DFT results

1. stack of orthorhombic Hf0.5Zr0.5O2 between W(001) electrodes, interface-1: DFT (r2SCAN) (remark: one small model of the interface) W–Hf bond density at the electrode/oxide interface 4.5 per nm², mean W-Hf bond length across the electrode/oxide interface 3.31 Å, W–O bond density at the electrode/oxide interface 9.8 per nm², mean W-O bond length across the electrode/oxide interface 2.09 Å